Simulation summary

When AlPt3Ni (Cmcm, #63) is calculated with r²SCAN (remark: metallic, and in good metals electrons carry most of the heat), the bulk-to-shear modulus ratio is 2.70, the longitudinal sound velocity is 4.63 km s⁻¹, the sound velocity v_T (shear mode) is 2.31 km s⁻¹, the average elastic wave velocity v_m is 2.59 km s⁻¹, the Debye characteristic temperature is 320 K and the lower limit of lattice thermal conductivity is 0.89 W/m-K.
When RhScGe (P-62m, #189) is calculated with r²SCAN (remark: metallic, and in good metals electrons carry most of the heat), the bulk-to-shear modulus ratio is 1.97, the longitudinal sound velocity is 5.89 km s⁻¹, the sound velocity v_T (shear mode) is 3.24 km s⁻¹, the average elastic wave velocity v_m is 3.61 km s⁻¹, the Debye characteristic temperature is 423 K and the lower limit of lattice thermal conductivity is 1.1 W/m-K.
We ran r²SCAN on IrNb2B2 (Immm, #71) (remark: metallic, and in good metals electrons carry most of the heat) and found that its bulk-to-shear modulus ratio is 1.78, its longitudinal sound velocity is 6.83 km s⁻¹, its sound velocity v_T (shear mode) is 3.87 km s⁻¹, its average elastic wave velocity v_m is 4.30 km s⁻¹, its Debye characteristic temperature is 558 K and its lower limit of lattice thermal conductivity is 1.5 W/m-K.
We ran r²SCAN on GaCa4P (P4/mmm, #123) (remark: metallic, and in good metals electrons carry most of the heat) and found that its bulk-to-shear modulus ratio is 1.61, its longitudinal sound velocity is 5.25 km s⁻¹, its sound velocity v_T (shear mode) is 3.06 km s⁻¹, its average elastic wave velocity v_m is 3.40 km s⁻¹, its Debye characteristic temperature is 326 K and its lower limit of lattice thermal conductivity is 0.66 W/m-K.
When V2TiB2 (P4/mbm, #127) is calculated with r²SCAN (remark: metallic, and in good metals electrons carry most of the heat), the bulk-to-shear modulus ratio is 1.31, the longitudinal sound velocity is 9.26 km s⁻¹, the sound velocity v_T (shear mode) is 5.70 km s⁻¹, the average elastic wave velocity v_m is 6.29 km s⁻¹, the Debye characteristic temperature is 859 K and the lower limit of lattice thermal conductivity is 2.4 W/m-K.
When Cd4CsAs3 (P4/mmm, #123) is calculated with r²SCAN+rVV10, the bulk-to-shear modulus ratio is 1.81, the longitudinal sound velocity is 3.06 km s⁻¹, the sound velocity v_T (shear mode) is 1.73 km s⁻¹, the average elastic wave velocity v_m is 1.92 km s⁻¹, the Debye characteristic temperature is 190 K and the lower limit of lattice thermal conductivity is 0.40 W/m-K.
When NbNaSe2 (P63/mmc, #194) is calculated with r²SCAN, the bulk-to-shear modulus ratio is 1.54, the longitudinal sound velocity is 4.79 km s⁻¹, the sound velocity v_T (shear mode) is 2.83 km s⁻¹, the average elastic wave velocity v_m is 3.13 km s⁻¹, the Debye characteristic temperature is 341 K and the lower limit of lattice thermal conductivity is 0.78 W/m-K.
When VTi5S10 (P-1, #2) is calculated with r²SCAN, the bulk-to-shear modulus ratio is 1.27, the longitudinal sound velocity is 5.86 km s⁻¹, the sound velocity v_T (shear mode) is 3.64 km s⁻¹, the average elastic wave velocity v_m is 4.01 km s⁻¹, the Debye characteristic temperature is 451 K and the lower limit of lattice thermal conductivity is 1.0 W/m-K.
When CuRh4Zr3 (Pmmm, #47) is calculated with r²SCAN (remark: metallic, and in good metals electrons carry most of the heat), the bulk-to-shear modulus ratio is 2.88, the longitudinal sound velocity is 5.34 km s⁻¹, the sound velocity v_T (shear mode) is 2.60 km s⁻¹, the average elastic wave velocity v_m is 2.92 km s⁻¹, the Debye characteristic temperature is 343 K and the lower limit of lattice thermal conductivity is 0.91 W/m-K.
We ran r²SCAN on MgBaTe2O7 (Ama2, #40) and found that its bulk-to-shear modulus ratio is 1.78, its longitudinal sound velocity is 5.14 km s⁻¹, its sound velocity v_T (shear mode) is 2.91 km s⁻¹, its average elastic wave velocity v_m is 3.24 km s⁻¹, its Debye characteristic temperature is 398 K and its lower limit of lattice thermal conductivity is 1.0 W/m-K.
We ran r²SCAN on AlAgNi6 (P4/mmm, #123) (remark: metallic, and in good metals electrons carry most of the heat) and found that its bulk-to-shear modulus ratio is 2.44, its longitudinal sound velocity is 5.77 km s⁻¹, its sound velocity v_T (shear mode) is 2.97 km s⁻¹, its average elastic wave velocity v_m is 3.33 km s⁻¹, its Debye characteristic temperature is 438 K and its lower limit of lattice thermal conductivity is 1.3 W/m-K.
We ran r²SCAN on SnSr2Si (Amm2, #38) (remark: metallic, and in good metals electrons carry most of the heat) and found that its bulk-to-shear modulus ratio is 1.45, its longitudinal sound velocity is 4.29 km s⁻¹, its sound velocity v_T (shear mode) is 2.57 km s⁻¹, its average elastic wave velocity v_m is 2.85 km s⁻¹, its Debye characteristic temperature is 269 K and its lower limit of lattice thermal conductivity is 0.53 W/m-K.
When Na3Li3Fe2F12 (Ia-3d) is calculated with r²SCAN+U, the bulk-to-shear modulus ratio is 1.90, the longitudinal sound velocity is 5.17 km s⁻¹, the sound velocity v_T (shear mode) is 2.88 km s⁻¹, the average elastic wave velocity v_m is 3.20 km s⁻¹, the Debye characteristic temperature is 420 K and the lower limit of lattice thermal conductivity is 1.2 W/m-K.
When Al3Au8La3 (C2/m, #12) is calculated with r²SCAN (remark: metallic, and in good metals electrons carry most of the heat), the bulk-to-shear modulus ratio is 3.04, the longitudinal sound velocity is 3.46 km s⁻¹, the sound velocity v_T (shear mode) is 1.65 km s⁻¹, the average elastic wave velocity v_m is 1.86 km s⁻¹, the Debye characteristic temperature is 200 K and the lower limit of lattice thermal conductivity is 0.49 W/m-K.
We ran r²SCAN on Sc3Al4 (Immm) (remark: metallic, and in good metals electrons carry most of the heat) and found that its bulk-to-shear modulus ratio is 1.32, its longitudinal sound velocity is 7.48 km s⁻¹, its sound velocity v_T (shear mode) is 4.59 km s⁻¹, its average elastic wave velocity v_m is 5.06 km s⁻¹, its Debye characteristic temperature is 562 K and its lower limit of lattice thermal conductivity is 1.3 W/m-K.
We ran r²SCAN on SnPdNiLaSb (P4/nmm, #129) (remark: metallic, and in good metals electrons carry most of the heat) and found that its bulk-to-shear modulus ratio is 2.53, its longitudinal sound velocity is 4.31 km s⁻¹, its sound velocity v_T (shear mode) is 2.19 km s⁻¹, its average elastic wave velocity v_m is 2.46 km s⁻¹, its Debye characteristic temperature is 264 K and its lower limit of lattice thermal conductivity is 0.63 W/m-K.
When calcium chromate (Cmcm, #63) is calculated with r²SCAN, the bulk-to-shear modulus ratio is 2.29, the longitudinal sound velocity is 5.60 km s⁻¹, the sound velocity v_T (shear mode) is 2.94 km s⁻¹, the average elastic wave velocity v_m is 3.29 km s⁻¹, the Debye characteristic temperature is 410 K and the lower limit of lattice thermal conductivity is 1.1 W/m-K.
We ran r²SCAN on ZrLi2TeO6 (R3, #146) and found that its bulk-to-shear modulus ratio is 1.38, its longitudinal sound velocity is 7.20 km s⁻¹, its sound velocity v_T (shear mode) is 4.37 km s⁻¹, its average elastic wave velocity v_m is 4.83 km s⁻¹, its Debye characteristic temperature is 652 K and its lower limit of lattice thermal conductivity is 1.8 W/m-K.
When RuSc3 (Cmcm, #63) is calculated with r²SCAN (remark: metallic, and in good metals electrons carry most of the heat), the bulk-to-shear modulus ratio is 2.52, the longitudinal sound velocity is 4.92 km s⁻¹, the sound velocity v_T (shear mode) is 2.51 km s⁻¹, the average elastic wave velocity v_m is 2.81 km s⁻¹, the Debye characteristic temperature is 303 K and the lower limit of lattice thermal conductivity is 0.73 W/m-K.
We ran r²SCAN on Ag2Pd3 (R-3m, #166) (remark: metallic, and in good metals electrons carry most of the heat) and found that its bulk-to-shear modulus ratio is 3.04, its longitudinal sound velocity is 4.34 km s⁻¹, its sound velocity v_T (shear mode) is 2.08 km s⁻¹, its average elastic wave velocity v_m is 2.34 km s⁻¹, its Debye characteristic temperature is 277 K and its lower limit of lattice thermal conductivity is 0.75 W/m-K.
When Sr2NiSn6 (P-3m1) is calculated with r²SCAN (remark: metallic, and in good metals electrons carry most of the heat), the bulk-to-shear modulus ratio is 1.96, the longitudinal sound velocity is 3.27 km s⁻¹, the sound velocity v_T (shear mode) is 1.80 km s⁻¹, the average elastic wave velocity v_m is 2.01 km s⁻¹, the Debye characteristic temperature is 201 K and the lower limit of lattice thermal conductivity is 0.43 W/m-K.
We ran r²SCAN on ZnBeSi2As4 (I-4, #82) and found that its bulk-to-shear modulus ratio is 1.44, its longitudinal sound velocity is 5.90 km s⁻¹, its sound velocity v_T (shear mode) is 3.54 km s⁻¹, its average elastic wave velocity v_m is 3.92 km s⁻¹, its Debye characteristic temperature is 429 K and its lower limit of lattice thermal conductivity is 0.98 W/m-K.
When ScNiPdZn (F-43m) is calculated with r²SCAN (remark: metallic, and in good metals electrons carry most of the heat), the bulk-to-shear modulus ratio is 6.78, the longitudinal sound velocity is 4.56 km s⁻¹, the sound velocity v_T (shear mode) is 1.60 km s⁻¹, the average elastic wave velocity v_m is 1.82 km s⁻¹, the Debye characteristic temperature is 222 K and the lower limit of lattice thermal conductivity is 0.72 W/m-K.
When Al19Co6 (C2/m, #12) is calculated with r²SCAN (remark: metallic, and in good metals electrons carry most of the heat), the bulk-to-shear modulus ratio is 1.81, the longitudinal sound velocity is 7.43 km s⁻¹, the sound velocity v_T (shear mode) is 4.19 km s⁻¹, the average elastic wave velocity v_m is 4.66 km s⁻¹, the Debye characteristic temperature is 574 K and the lower limit of lattice thermal conductivity is 1.5 W/m-K.